Simulation summary

formula; symmetry; system; theory; remark; substitution energy [eV]
Co2NiS4; I4_1/amd; Ga_{Ni}, substituted fraction x = 1/4; MS0; doubtful: it includes the strain energy of another functional's geometry; -1.14
BaO6PbTa2; Cmmm; S_{O} (6-fold site), substituted fraction x = 1/18; SevenNet-l3i5 (machine-learned potential); -; 4.01
MnNi3; P6_3/mmc; Fe_{Mn}, substituted fraction x = 1/6; DFT (PBEsol); -; -0.13
Ti; P6/mmm; Sn substituting for Ti (14-fold site), 1 in 36; DFT (r2SCAN); -; -0.97
As4Cd2Ge; Pnma; Al_{Ge}, substituted fraction x = 1/4; DFT-LDA; doubtful: it includes the strain energy of another functional's geometry; -0.33
CoTa2; I4/mcm; Ir_{Co}, substituted fraction x = 1/8; hybrid DFT (HSE06); -; -1.48
Al6As3InP4; R3m; S_{P} (site 3 of 4), substituted fraction x = 1/12; SOGGA; doubtful: it includes the strain energy of another functional's geometry; 0.26
Co2Hf3Ge4; C2/m; Si substituting for Ge (3-fold site), 1 in 16; PET-OMat-S (machine-learned potential); -; -0.54
Cu3LaS3; R-3; N_{S}, substituted fraction x = 1/12; hybrid DFT (HSE06); -; 3.66
Al8Mn4Sc; C2/m; Tl_{Al} (12-fold site), substituted fraction x = 1/16; DFT (r2SCAN); -; 2.44
B4ScY; P6/mmm; Zr_{Y}, substituted fraction x = 1/9; DFT (PBEsol); -; -1.12
BaSb2SnZn; Cc; S_{Sb} (8-fold site), substituted fraction x = 1/12; optPBE-vdW; doubtful: it includes the strain energy of another functional's geometry; -0.86
Pb3S3Sn2Te2; Cm; Se_{S} (next to 5 Pb and 1 Sn), substituted fraction x = 1/9; optPBE-vdW; doubtful: it includes the strain energy of another functional's geometry; 0.15
stannite-type Cu2S4SnZn; -; Bi_{Cu}, substituted fraction x = 1/10; hybrid DFT (HSE06); -; 3.89
WSi; P4/nmm; As substituting for Si, 1 in 16; r²SCAN+SOC; -; 0.82
AsIn7Sb6; Cm; Cd_{In} (site 7 of 7), substituted fraction x = 1/21; hybrid DFT (HSE06); doubtful: it includes the strain energy of another functional's geometry; 0.81
CGe5Si2; Pm; Sb_{Ge} (site 3 of 5), substituted fraction x = 1/20; DFT (r2SCAN); -; 0.31
Si; P222_1; As_{Si} (site 7 of 7), substituted fraction x = 1/36; PET-MAD-S 1.6 (machine-learned potential); -; 0.05
Ag2Ga2STe3; C2; Sb_{Te} (site 1 of 2), substituted fraction x = 1/12; PBEsol+D3(BJ); doubtful: it includes the strain energy of another functional's geometry; 1.04
HfZrTa2Ge2; I4mm; V substituting for Ta, 1 in 10; PET-MAD-S 1.6 (machine-learned potential); -; -0.20
O6ScY3; R-3; Sc-site vanadium (site 1 of 2), substituted fraction x = 1/4; DFT (PBEsol); -; 3.47
Cu3Sn; P6_3/mmc; Ir_{Cu}, substituted fraction x = 1/18; DFT-LDA; doubtful: it includes the strain energy of another functional's geometry; 0.12
Au3Cu; Pm-3m; Fe_{Cu}, substituted fraction x = 1/8; DFT (PBEsol); -; 0.88
IrSn2; Fm-3m; Sn-site vanadium, substituted fraction x = 1/16; hybrid DFT (HSE06); doubtful; -0.08
Ir2P2Sr; P3_2; Fe_{Ir} (site 1 of 2), substituted fraction x = 1/18; DFT (r2SCAN); -; 1.14
B2Ta; P-3m1; Rh_{Ta}, substituted fraction x = 1/18; DFT (PBEsol); -; 1.76
stannite-type CdCu2Se4Sn; -; Ni_{Cu}, substituted fraction x = 1/8; hybrid DFT (HSE06); doubtful: it includes the strain energy of another functional's geometry; 0.12
B3Nb2; C2/c; Ga_{B} (site 1 of 3), substituted fraction x = 1/30; hybrid DFT (HSE06); -; 3.60
AgBiP2S6; P-1; Se_{S} (site 2 of 6), substituted fraction x = 1/24; DFT-LDA; doubtful: it includes the strain energy of another functional's geometry; 0.43
Zr2PS2; R-3m; Se substituting for S, 1 in 14; r²SCAN+SOC; doubtful: it includes the strain energy of another functional's geometry; 0.31
ScZr9In2; P4/mmm; Sn substituting for In, 1 in 4; MS-B86bl; doubtful: it includes the strain energy of another functional's geometry; -0.54
CaY3; P-6m2; Sr_{Y} (next to 12 Y), substituted fraction x = 1/27; hybrid DFT (HSE06); -; 1.10